Computed values

optB86b-vdW predicts that a neutral Cd vacancy (site 3 of 3) in Cd3HgTe4 (P3m1) (32-atom cell, from the pure elements) (remark: doubtful: it includes the strain energy of another functional's geometry) has an E_form of 2.25 eV.

DFT (r2SCAN) predicts that Fe on the vanadium site in Li3VOF5 (P1) (substituted fraction x = 1/4) has a theoretical widest DOS gap near the Fermi level EF of 1.785 eV.